{"formula": "amorphous Si₂N₂O with NH₂, OH and NH surface densities of 1.7, 3.4 and 3.4 nm⁻², respectively", "case": "etch step (*NH)(*O)SiF2 + HCl(g) → (*NH)SiClF2 + *OH (HCl breaking the Si-O back bond; once the site has reacted with 1 HF), the Si whose 1.62 Å bond is severed, initially bonded to F (1.58, 1.60 Å), O (1.62 Å) and N (1.68 Å), simulation cell of 1.18 nm²", "xc": "r²SCAN+rVV10", "remark": "not checked against measurements; one patch of a glass that a learned potential made; one site of one small amorphous model; the surface is metastable, as it has a lower form", "ΔE_r for the best of the sites examined (separated reactants to product) [eV]": -0.23}
{"formula": "wurtzite AlN", "case": "Au incorporated on the Al sublattice, total magnetic moment 3 μB for q = +1 and 2 μB for q = 0", "xc": "HISS", "remark": "such values missed their lab check", "emission bandwidth at 0 K for electron capture by a center of charge +1 [eV]": 0.41, "emission bandwidth at 0 K for hole capture by a center of charge 0 [eV]": 0.42}
{"formula": "InGaZnO₄", "sg": "P2/m", "case": "In vacancy adjacent to Hf incorporated on the In sublattice, Ga and Zn ordered in rows, charge -1, spin 1/2, on the In site with 6 O at a mean 2.19 Å and the In site with 6 O at a mean 2.19 Å, about C1 symmetry, nucleus: In with 6 O at 2.11 to 2.26 Å, 3.99 Å from the atom with the most spin", "xc": "HSE", "remark": "the isotropic part lacks core polarization", "Fermi contact hyperfine parameter a of ¹¹⁵In [MHz]": -3.22, "anisotropic ¹¹⁵In hyperfine interaction constant b (A∥ = a + 2b) [MHz]": 0.24}
{"formula": "Sn-doped BAs (F-43m, 3.12% of B sites substituted, 1.1×10²¹ cm⁻³)", "case": "periodic dopants in the neutral charge state, lattice vectors of the r2SCAN-relaxed undoped host, spin-orbit effects omitted", "xc": "r²SCAN", "remark": "not checked against measurements", "free-electron-to-donor ratio n/N_D": 1}
{"formula": "beta-Si₃N₄", "case": "O in an interstitial position adjacent to P incorporated on the Si sublattice, net magnetization 0 μB (q = +1), 1 μB (q = 0), metastable geometry for q = +1", "xc": "HSE", "remark": "it has rearranged away from the named sites; the pair isn't bound at some charges", "ε(+1/0) − E_v [eV]": 0.53, "E_c − ε(+1/0) [eV]": 5.24}
{"formula": "interstitial In atom in a-SiOₓ (x = 1.75)", "case": "ε_F = E_g/2, referenced to the VBM", "xc": "PBEsol on r²SCAN geometries", "remark": "not checked against measurements; the glass is a bond-switching model", "most stable charge state [e]": 1}
{"formula": "IrO₂", "sg": "P4₂/mnm", "case": "Na incorporated on the Ir sublattice, rich limits from the elemental reference phases or the onset of spontaneous vacancy formation, neglecting secondary compound phases", "xc": "optB86b-vdW on r²SCAN geometries", "remark": "not checked against measurements", "solution energy of Na under Ir-rich conditions, relative to bulk Na [eV]": -0.30, "solution energy of Na under O-rich conditions, relative to bulk Na [eV]": -3.14}
{"formula": "SiH2(NEt2)2 adsorbed on fluorinated rutile TiO2(110), with 5.2 terminal F and 5.2 bridging F per nm²", "case": "coverage 0.65 per nm², reacted: SiC8H22N2F (with F from the surface, unbound), 1 Si-H bond opened and 1 N-H bond formed", "xc": "r²SCAN+rVV10", "remark": "not checked against measurements; electrons probably enter the slab's conduction band, so it's sensitive to the cell and method; depends on the slab's thickness; the surface is metastable, as it has a lower form; other products may be lower", "adsorption energy with surface reaction, referenced to the gas-phase molecule (exothermic negative) [eV]": -3.65}